DFT results

At the a fit to the RPA's screening (on r2SCAN's bands) level, NaAlTe2 (I4/mcm) shows an inverse range of the screening of 1.13 Å⁻¹.

According to a fit to the RPA's screening (on r2SCAN's bands), YBiGaAlO₆ (P2₁) has an inverse range of the screening of 1.44 Å⁻¹.

According to a fit to the RPA's screening (on r2SCAN's bands), Cs2CdTiO4 (I-4) has an inverse range of the screening of 1.30 Å⁻¹.

At the a fit to the RPA's screening (on r2SCAN's bands) level, KBiTi2O6 (R3) shows an inverse range of the screening of 1.41 Å⁻¹.

According to a fit to the RPA's screening (on r2SCAN's bands), LiCa7Y2BiS4F16 (I4mm) has an inverse range of the screening of 1.27 Å⁻¹.

At the a fit to the RPA's screening (on r2SCAN's bands) level, Be₇SiN₆ (C222) shows an inverse range of the screening of 1.50 Å⁻¹.

At the a fit to the RPA's screening (on r2SCAN's bands) level, Zn₅OS₄ (I-4) shows an inverse range of the screening of 1.31 Å⁻¹.

According to a fit to the RPA's screening (on r2SCAN's bands), LiGe₂Br₅ (Cm) has an inverse range of the screening of 1.13 Å⁻¹.

At the a fit to the RPA's screening (on r2SCAN's bands) level, Cs₂₈HgZn₇P₁₄ (R-3) shows an inverse range of the screening of 1.06 Å⁻¹.

At the a fit to the RPA's screening (on r2SCAN's bands) level, Rh₂O₃(II) shows an inverse range of the screening of 1.50 Å⁻¹.

According to a fit to the RPA's screening (on r2SCAN's bands), Zn₂HfTiN₄ (Pm) has an inverse range of the screening of 1.46 Å⁻¹.

At the a fit to the RPA's screening (on r2SCAN's bands) level, SrSc₂O₄ (Cmcm) shows an inverse range of the screening of 1.44 Å⁻¹.